Within DFT-PBEsol, the (001) surface of cubic AmP in Fm-3m, no. 225 (film thickness 11.2 Å) is found to have a surface energy σ of 0.92 J m⁻².
Within mBEEF, the (100) surface of tetragonal SrPdAl3 in I4mm, no. 107 (film thickness 13.0 Å) (remark: doubtful: it includes the strain energy of another functional's geometry) is found to have a surface energy σ of 1.05 J m⁻².
Within DFT-HSE06, the (11-20) surface of HfZrCSb in P-3m1 (6.8 Å film) (remark: doubtful: it includes the strain energy of another functional's geometry) is found to have a surface energy σ of 1.81 J m⁻².
The (110) surface of Ra2LuMoO6 in Fm-3m (5.9 Å film) was studied in DFT-HSE06 (remark: doubtful: it includes the strain energy of another functional's geometry), where its surface energy σ equals 1.11 J m⁻².
The (110) surface of tetragonal ZrRh5Al4 in P4/mmm, no. 123 (film thickness 8.4 Å) was studied in SevenNet-0 (machine-learned potential), where its surface energy σ equals 1.64 J m⁻².
Within DFT-PBEsol, the (100) surface of orthorhombic RbLiCl2 in Cmcm, no. 63 (film thickness 6.1 Å) is found to have a surface energy σ of 0.27 J m⁻².
The (0001) surface of AuAg in P-3m1 (9.5 Å film) was studied in DFT-PBEsol, where its surface energy σ equals 0.87 J m⁻².
The (10-11) surface of rhombohedral Ti2Au2C in R-3m, no. 166 (film thickness 5.2 Å) was studied in DFT-HSE06 (remark: doubtful: it includes the strain energy of another functional's geometry), where its surface energy σ equals 1.63 J m⁻².
The (110) surface of Ag3CuAl3 in I4mm (10.5 Å film) was studied in vdW-DF-cx (remark: doubtful: it includes the strain energy of another functional's geometry), where its surface energy σ equals 1.25 J m⁻².
The (110) surface of monoclinic AgMnBr3 in C2/m, no. 12 (film thickness 11.5 Å) was studied in r2SCAN+rVV10 (remark: doubtful: it includes the strain energy of another functional's geometry), where its surface energy σ equals 0.26 J m⁻².
The (110) surface of monoclinic K2SnBr4 in C2/m, no. 12 (film thickness 8.1 Å) was studied in DFT-PBEsol, where its surface energy σ equals 0.12 J m⁻².
Within PET-OMAD-S (machine-learned potential), the (11-20) surface of rhombohedral Sn2Si7C in R3m, no. 160 (film thickness 7.7 Å) is found to have a surface energy σ of 1.21 J m⁻².
Within DFT-PBEsol, the (10-10) surface of rhombohedral Bi2AsTe in R-3m, no. 166 (film thickness 6.5 Å) is found to have a surface energy σ of 0.46 J m⁻².
Within DFT-PBEsol, the (010) surface of monoclinic BiAs3Se6 in P2_1/m, no. 11 (film thickness 7.7 Å) is found to have a surface energy σ of 0.31 J m⁻².
The (11-20) surface of rhombohedral La4Zn3Ga in R-3m, no. 166 (film thickness 13.1 Å) was studied in DFT-PBEsol (remark: doubtful: the cell's symmetry or starting geometry may have kept it from a lower structure), where its surface energy σ equals 0.91 J m⁻².
Within DFT-r2SCAN, the (001) surface of NbIrB3 in Cmcm (6.3 Å film) is found to have a surface energy σ of 2.58 J m⁻².